Simulation summary

monoclinic ordered RuGe₀.₅Si₀.₅ (space group P2₁), -3% biaxial strain in the (001) plane; DFT-PBEsol; longest Ge bond length in the first coordination shell: 3.035 angstrom; ε_⊥ (normal to the (001) plane): 3.979 %
monoclinic ordered GeS₀.₅Te₀.₅ (space group Cm), -1.5% biaxial strain in the (100) plane; DFT (LDA); longest Ge bond length in the first coordination shell: 3.070 angstrom; ε_⊥ (normal to the (100) plane): 1.619 %
triclinic Li₄GeO₄ (space group P1̄), -1% biaxial strain in the (001) plane; DFT-PBEsol; longest Ge bond length in the first coordination shell: 1.784 angstrom; ε_⊥ (normal to the (001) plane): 0.626 %
monoclinic ordered Sn₀.₂₅Ge₀.₂₅Si₀.₅O₂ (space group C2), +2.4% biaxial strain in the (001) plane; DFT-PBEsol; longest Ge bond length in the first coordination shell: 1.742 angstrom; ε_⊥ (normal to the (001) plane): -0.547 %